Computed values

Sb_ad on free-standing ML 2H-WSe2; HSE06 (remark: such sites, shapes and spins missed their lab check); height of the Sb atom above the sheet's outer atomic plane (charge 0): 3.58 Å; Bader charge of the Sb atom (charge 0): 0.03 e; net spin moment (charge -1): 0.0 μB; distance from the Sb atom to its nearest neighbour, Se (charge -1): 2.47 Å; height of the Sb atom above the sheet's outer atomic plane (charge -1): 2.46 Å; Bader charge of the Sb atom (charge -1): -0.18 e